| crystal | symmetry | method | abs(CQ) for Zn [MHz] | highest Zn NQR frequency [MHz] | Vzz(Ga) [×10²¹ V/m²] | quadrupole asymmetry parameter for gallium | abs(CQ) for Ga [MHz] | highest Ga NQR frequency [MHz] |
|---|---|---|---|---|---|---|---|---|
| GaZn2Ti | P4/mmm | DFT (r2SCAN) | 13.2 | 3.92 | 8.51 | 0.00 | 35.2 | 17.6 |